[r2SCAN] CaAu2Zn2 [I4/mmm]: mean Bader charge (Ca) = 1.47 e, mean Bader charge (Au) = -1.09 e, mean Bader charge (Zn) = 0.36 e
[r2SCAN] ScZn2Ga [P4/mmm]: mean Bader charge (Sc) = 1.44 e, mean Bader charge (Zn) = -0.38 e, mean Bader charge (Ga) = -0.68 e
[r2SCAN+rVV10] AgGaTeS [Cc]: mean Bader charge (Ag) = 0.31 e, mean Bader charge (Ga) = 1.02 e, mean Bader charge (Te) = -0.46 e, mean Bader charge (S) = -0.87 e
[r2SCAN] Co2GaGe [P4/mmm]: mean Bader charge (Co) = -0.22 e, mean Bader charge (Ga) = 0.33 e, mean Bader charge (Ge) = 0.12 e